Computed values

| Formula | Symmetry | System | Theory | Remark | Result | observed |
|---|---|---|---|---|---|---|
| Ag2S | No. 19 | - | PBEsol | without LO-TO splitting | highest phonon wavenumber at q = 0 (without LO–TO splitting) 252 1/cm | - |
| Ta2MoPd | No. 123 | - | vdW-DF2 | - | volume 18 Å^3/atom | - |
| Fe5Ga | Cmmm | -0.8% biaxial strain in the (001) plane | HSE06 | - | volume 13 Å^3/atom | - |
| Mo4ZnGeC2 | P-6m2 | - | r2SCAN | - | density 8.565 g/cc; average nearest-neighbor distance ⟨d_NN⟩ 2.264 Å; lattice parameter a 3.086 Å; cell length c 12.83 Å; average distance from the Mo site to its 3 nearest neighbors 2.118 Å | - |
| Cs3Rb3H3BrCl2 | Cm | - | LDA | - | average high-frequency dielectric constant 2.750; polarization-averaged long-wavelength refractive index 1.658 | - |
| AuMgBi | No. 216 | pressure: 3 GPa | HSE03 | - | lowest optical-branch frequency at the BZ center (negative for an imaginary mode) 113.7 1/cm | - |
| pucherite (BiVO4) | - | - | r2SCAN+D3(BJ) | - | enthalpy of formation -2.1 eV/atom | - |
| ScHBrI | P63mc | - | rVV10 | - | conduction-band effective mass 1.34 m_0 | - |
| AgIn3As2Se2 | No. 115 | - | PET-OMAD-S (machine-learned potential) | - | Hill-averaged shear modulus G_H 19.15 GPa; Young's modulus (Voigt–Reuss–Hill average) 51.20 GPa; single-crystal elastic constant C11 84.47 GPa; single-crystal elastic constant C12 29.45 GPa; single-crystal elastic constant C13 44.01 GPa; single-crystal elastic constant C33 66.62 GPa | - |
| Ga2AsP | No. 115 | SL with (m, n) = (3, 3) | PET-OMat-S (machine-learned potential) | - | average κ_L at 300 K 24.30 W m-1 K-1; κ_lat ⊥ c at 300 K 27.25 W m-1 K-1; lattice contribution to the c-axis thermal conductivity at 300 K 18.41 W m-1 K-1; average lattice thermal conductivity of the isotopically pure crystal at 300 K 24.85 W m-1 K-1 | GaP0.5As0.5 (alloy, F-43m): thermal conductivity = 0.14 W/(cm K) (polycrystal, 273 K, Te-, Se- or Si-doped, n = 2-4e18 cm-3) |
| Si2MoVN4 | No. 156 | - | PBEsol | - | volume 10 Å^3/atom | - |
| LaSc5O9 | No. 8 | uniaxial strain ε = -2.4% along [010] | r2SCAN | - | calculated minimum direct band gap 3.770 eV | - |
| CdCrSn | P4/nmm | - | HSE06 | doubtful: it includes the strain energy of another functional's geometry | enthalpy of formation 0.0 eV/atom | - |
| CdMg3S3Se | No. 160 | - | PBEsol | - | orientationally averaged effective hole mass (harmonic average) 0.496 m_0; Hill-averaged shear modulus G_H 17.07 GPa; Young's modulus (Voigt–Reuss–Hill average) 46.45 GPa; single-crystal elastic constant C11 84.83 GPa; single-crystal elastic constant C12 44.14 GPa | - |
| HfTi3CN3 | No. 221 | - | HSE06 | - | DOS within ~0.2 eV of E_F 0.258 states/eV per atom | - |
| Al5As4Sb | I-4 | -1.6% uniaxial strain along [001] | GFN1-xTB (tight binding) | - | E_strain 0.750 meV per atom; axial stress under uniaxial loading (tensile positive) -0.654 GPa | - |